First-principles data

We ran r²SCAN on PdAgAl2 (Fm-3m) and found that its 4d-projected electron count per Pd site in the occupied bands is 9.4, its centroid of the occupied Pd 4d PDOS (E<sub>F</sub> = 0) is -4.16 eV, its 4d-projected electron count per Ag site in the occupied bands is 9.7, its centroid of the occupied Ag 4d PDOS (E<sub>F</sub> = 0) is -6.50 eV, its 3p-projected electron count per Al site in the occupied bands is 2.4 and its centroid of the occupied Al 3p PDOS (E<sub>F</sub> = 0) is -4.39 eV. When Pb<sub>2</sub>MnSnBr<sub>8</sub> (P2/m) is calculated with r2SCAN+U+rVV10, the conduction-band effective mass is 1.10 m_0. We ran r²SCAN on LaMgAl (P6<sub>3</sub>mc) and found that its unscreened plasma frequency is 1.54 eV, its r.m.s. Fermi speed is 3.94 ×10⁵ m/s, its ρλ is 86.1 ×10⁻¹⁶ Ω m², its lowest free-carrier plasma energy is 0.95 eV, its highest plasma frequency ω<sub>p</sub> in any direction is 1.76 eV and its resistivity × MFP along the best axis is 68.2 ×10⁻¹⁶ Ω m². We ran r²SCAN on CsCl-type HfRu and found that its K<sub>0</sub> is 209 GPa. We ran r²SCAN on Mg<sub>4</sub>Pt<sub>3</sub> (R-3m) and found that its mean atomic volume is 17.4 Å³/atom. When ZrCoRu<sub>2</sub>B (P4/mmm) is calculated with r²SCAN, the spectral reflectance R(λ) at 450 nm is 55 %, the spectral reflectance R(λ) at 550 nm is 50 %, the spectral reflectance R(λ) at 633 nm is 49 % and the spectral reflectance R(λ) at 650 nm is 49 %. When IrSeCl (P3m1) is calculated with r2SCAN+rVV10 shifted to the HSE06 gap, the n(E ⊥ c) at 589 nm is 3.34 and the index of refraction for c-polarized light (589 nm) is 2.72. When LaMg<sub>2</sub>Cu<sub>2</sub>Sn<sub>2</sub> (R-3m) is calculated with r²SCAN, the ε<sub>1</sub> at 633 nm is 6.6 and the imaginary permittivity ε″ at 633 nm is 12. When La<sub>3</sub>Zn<sub>2</sub>Al<sub>3</sub> (Cmcm) is calculated with r²SCAN, the K<sub>0</sub> is 54 GPa. We ran r²SCAN on TiTa5C3 (C2/m) and found that its Fermi-level density of states is 0.42 per eV per atom. We ran r²SCAN on Y5As2O10Cl (C2/m) and found that its E<sub>f</sub> is -3.15 eV per atom. We ran r2SCAN+rVV10 on C<sub>12</sub>H<sub>15</sub>N<sub>3</sub>O<sub>4</sub> (P1) and found that its effective mass of electrons at an angle of 13° to [10−1] is 8.7 m_0 and its effective electron mass at 20° to the b* axis is 22 m_0.